First-principles data

We ran DFT-HSE06 on O-deficient site (V_O) with added N close to the a-Al2O3/a-InGaZn4O7 interface (1.9 Å deep in a-Al2O3, measured from interface 1) (remark: one site in one model; shallow levels aren't counted; includes a wider rearrangement of the stack; a more oxidized form may be more stable) and found that its stable charge state at the VBM of amorphous InGaZn4O7 is 5 e.
We ran rev-vdW-DF2 on the reaction Cu(dmap)2* → Cu(CH3N(CH3)CH2C(CH3)O)(dmap)* + H* on Al-terminated θ-CuAl2(001) precovered with 2.7 CH3CH(CH2)CH3 per nm² (1.83 nm² cell, dmap: 1-dimethylamino-2-propoxide) (remark: this method missed its lab check on clean surfaces' barriers; the surface itself rearranges; the search may have missed a lower arrangement of the layer; any barrier to entering the layer is left out) and found that its apparent activation barrier, referenced to the gas-phase reactant is -2.76 eV.
When O interstitial near the SiO2–Si(111) interface (9.0 Å into the Si from interface 2, bonded to 2 Si at charge 0, Fermi level at the VBM of Si, against O2 molecules) is calculated with HISS (remark: one site in one model; not checked against measurements), the formation energy of the 0 charge state is -2.83 eV.
When Ca_Al–B_Al in 2H-AlN (charge -1, Cs symmetry, atom: the defect's B, with 3 N as neighbours) is calculated with DFT-r2SCAN, the Einstein wavenumber ν̃_E in the stiffest direction with the remaining atoms held fixed is 928 1/cm, the second-highest vibrational wavenumber from the single-atom partial Hessian (all other atoms frozen) is 751 1/cm and the lowest vibrational wavenumber from the single-atom partial Hessian (all other atoms frozen) is 558 1/cm.
When N on O's site next to N on O's site in monoclinic HfO2 [P21/c] (on the O site with 3 Hf neighbours at a mean 2.08 Å and the O site with 3 Hf neighbours at a mean 2.08 Å, net spin 2 μB at charge +2 and 1 μB at charge +1) is calculated with HISS (remark: the spin is unsure; such values missed their lab check), the emission FWHM at 0 K for electron capture in charge state +2 is 0.57 eV.
We ran r²SCAN on r²SCAN+rVV10 geometries on a surface Si atom (bonded to 3 N, and to Cl of the adsorbate; 0.4 Å above the adsorbate-free surface's top heavy atom; Si-N 1.69 to 1.76 Å, Si-adsorbate Cl 2.04 Å; one of 2 alike) beside reacted ZrCl4 (split into Cl2Zr (on N and Si) and 2 × Cl (on Si)) on bare (10-10) face of beta-Si3N4 (coverage = 0.76/nm2) (remark: other products may be lower) and found that its Bader charge on Si in the ground state is 3.06 e and its Bader atomic charge q(Si) in the core-hole final state, hole charge counted is 2.91 e.
When the reaction ZrCp2Cl* → ZrCp2* + Cl* on Si-terminated ZrSi2(021) (axes c < a < b) is calculated with harmonic transition-state theory on rev-vdW-DF2 (remark: this method missed its lab check on barriers), the log10 k_f(200 °C) in s⁻¹ is 5.2, the log10 k_f(300 °C) in s⁻¹ is 6.5, the log10 k_f(400 °C) in s⁻¹ is 7.5 and the 300 °C reverse rate constant per site at unit coverages, log10(k/s⁻¹) is 2.9.
We ran r²SCAN with semicore states on an O atom (bonded to 3 In and 1 Ga at 1.99 to 2.26 Å) (the higher in coupling of 2 such) in amorphous In-Ga oxide (In:Ga = 1:1) (defect-free, quenched sample 6) (remark: such values missed their lab check; a learned potential made the glass) and found that its oxygen-17 quadrupolar coupling C_Q is 1.43 MHz.
When indium diffusion along the CSL heterointerface of Cu(111) and N-terminated TaN(0001) in the WC structure (commensurate 4:3 interface supercell, rotated 30°, TaN strained -0.6%/-0.6%) is calculated with DFT-r2SCAN (remark: this method missed its lab check; an idealized interface), the energy barrier for migration along [-101] of the pair formed by In on a Cu site and a Cu vacancy is 0.75 eV and the energy barrier for migration along [1-21] of the pair formed by In on a Cu site and a Cu vacancy is 0.75 eV.
We ran r²SCAN+rVV10 on the ligand transfer O* + SOF2 → O-SOF* + F*, which hands F to a top Si atom (originally bonded to 4 O) on amorphous SiO2 with 1.4 free OH per nm² (1.45 nm² cell) (remark: not checked against measurements; one patch of a glass that a learned potential made; the site is in a strained three-membered ring; the surface is metastable, as it has a lower form) and found that its E(TS) − E(adsorbed state) is 1.26 eV, its transition-state energy relative to the separated reactants is 0.77 eV, its activation energy of the reverse reaction is 2.74 eV and its effective activation energy E_a,eff (largest uphill climb from any state to a later one) is 1.26 eV.
When polar orthorhombic (Pca21) HfO2 with Be on 3.12% of the cation sites and compensating vacancies on 1.56% of the O sites (ε = +2% (biaxial), (001) film, Hf31BeO63 SQS supercell, uniform P reversal, oxygen moving across the cation planes via a Pbcm structure) is calculated with DFT-PBEsol (remark: the same calculation in r2SCAN+rVV10 missed its lab check; real films switch at far lower fields), the intrinsic coercive field from the maximum slope of the switching path, forward is 25.8 MV/cm and the homogeneous-switching coercive field from the path's steepest slope, backward is 15.5 MV/cm.
When an O atom (bonded to 2 Ga and 2 Zn; 3.90 Å from the defect) at an O vacancy (charge +2; the missing O was bonded to 2 In and 1 Zn; nearest metals In at 2.3 Å, Zn at 2.6 Å, Zn at 2.8 Å, In at 2.9 Å and Zn at 3.2 Å) in amorphous oxide with a metal composition of In:Ga:Zn = 2:1:2 is calculated with HSE06 on r²SCAN geometries (remark: such values missed their lab check; a learned potential made the glass), the oxygen-17 quadrupolar coupling C_Q is 1.70 MHz.
We ran DFT-r2SCAN on an O atom (bonded to 3 Ga and 1 Zn; to 2 Ga and 1 Zn without the defect; 2.84 Å from the defect) at interstitial H (charge -1; as H on metal; nearest metals Ga at 1.5 Å, Zn at 2.0 Å, Ga at 3.0 Å, Ga at 3.3 Å and Ga at 3.3 Å) in amorphous gallium-zinc oxide (5:1 Ga:Zn) (remark: not checked against measurements; a learned potential made the glass; usually not the lowest form at this charge; includes a lasting rearrangement of the glass; without the cell's charged background, about 0.2 eV higher per unit of positive charge; with the core hole its sign may differ) and found that its initial-state chemical shift of the O 1s binding energy from its mean in the defect-free film is 0.14 eV and its O 1s binding energy shift in the initial-state approximation, relative to the same atom without the defect is 0.59 eV.
We ran harmonic transition-state theory on r²SCAN+rVV10//rev-vdW-DF2 on the surface step MoF5* + H* → MoF4* + HF* on the Si-terminated (112) surface of tetragonal MoSi2 with 7.3 pre-adsorbed H per nm² (supercell area of 1.24 nm²) (remark: the same calculation in rev-vdW-DF2 missed its lab check on clean surfaces' barriers; the surface itself rearranges; the layer rearranges into a higher form than its reference, and a lower one may exist; the path may rise further; only an estimate, as no saddle converged; may be too fast, as any rise to the separated fragments isn't counted; further bonds break past the saddle) and found that its base-10 logarithm of the per-site forward rate constant in s⁻¹ at 200 °C and unit coverages is -9.7, its base-10 logarithm of the per-site forward rate constant in s⁻¹ at 300 °C and unit coverages is -5.7 and its base-10 logarithm of the per-site forward rate constant in s⁻¹ at 400 °C and unit coverages is -2.8.
When the surface reaction HCOOH* → CHOH* + O* over Ru(0001) at a chd coverage of 1.3 per nm² (1.59 nm² cell, chd: 1,3-cyclohexadiene) is calculated with harmonic transition-state theory on rev-vdW-DF2 (remark: this method missed its lab check on clean surfaces' barriers; the search may have missed a lower arrangement of the layer), the log10 k_f(200 °C) in s⁻¹ is 5.5, the log10 k_f(300 °C) in s⁻¹ is 6.7 and the log10 k_f(400 °C) in s⁻¹ is 7.5.
We ran RPBE on r²SCAN geometries on a K_Co center in cubic CoSi2 [Fm-3m] (Δμ_i ≤ 0 and vacancy E_f ≥ 0 as the only bounds on the rich limits, no limits from other compounds) (remark: not checked against measurements) and found that its K impurity formation energy in the Co-rich limit, referenced to bulk K is 6.68 eV and its K impurity formation energy in the Si-rich limit, referenced to bulk K is 5.44 eV.